Simulation summary

1. PtSeTe in P2$_1$/m, monoclinic, (010) surface, 5.9 Å thick: AM05 (remark: doubtful) density of states N(E) averaged over approximately E$_F$ ± 0.2 eV 0.474 states/eV per atom
2. Ba5Mg in C2/m, (110) surface, 8.3 Å film: PBEsol density of states N(E) averaged over approximately E$_F$ ± 0.2 eV 1.776 states/eV per atom